Calculated properties

Crystal; Symmetry; System; Method; Remark; Result
germanium (space group Fd-3m) with a substitutional silicon concentration of 1.4×10²¹ atoms/cm³ (3.12 at.%); -; periodic array of neutral dopants, at the undoped r2SCAN lattice, no spin-orbit coupling, conduction band edge taken at L; r2SCAN; not checked against measurements; "E(lowest split CBM level, doped) − E_CBM(undoped) -0.021 eV; unfolded spectral weight of the lowest component of the split conduction band minimum 75 %; E(2nd-lowest split CBM level, doped) − E_CBM(undoped) 0.091 eV; spectral weight of the second-lowest level of the split conduction band edge 25 %"
IGZO (InGaZnO4); P2/m; selenium-on-oxygen substitution, with its cations ordered, on the O site with 1 Ga + 3 In neighbours at a mean 2.15 Å, net spin 0 μB at charge +4 and 1 μB at charge +3; HISS; "it has rearranged away from the named sites; one charge is never the lowest (negative U); an unsure charge correction; such barriers missed their lab check, and real ones can be far lower"; height of the crossing point above the initial-state minimum in the configuration coordinate diagram, hole capture at q = +3 0.00 eV
single gas-phase pair of neutral Be and Ar atoms; -; lowest electronic state found, the interaction energy over the bare nuclei's repulsion; scalar-relativistic r2SCAN; not checked against measurements; "screening function of the repulsive pair potential at 0.7 Å 0.0663; screening function of the repulsive pair potential at 0.8 Å 0.0517; screening function of the repulsive pair potential at 0.9 Å 0.0388; screening function of the repulsive pair potential at 1 Å 0.0284; screening function of the repulsive pair potential at 1.1 Å 0.0205; screening function of the repulsive pair potential at 1.2 Å 0.0148"
amorphous oxide of In and Ga in the atomic ratio 1:1; -; "Ga atom (bonded to 4 O; 3.67 Å from the defect) at an O vacancy (charge +2; the missing O was bonded to 2 In and 1 Ga; nearest metals In at 2.1 Å, Ga at 2.5 Å, In at 2.6 Å, In at 3.2 Å and In at 3.3 Å)"; r2SCAN; "such values missed their lab check; a learned potential made the glass; includes a lasting rearrangement of the glass"; "C_Q (e²qQ/h) of ⁷¹Ga 8.1 MHz; quadrupolar asymmetry 0.42"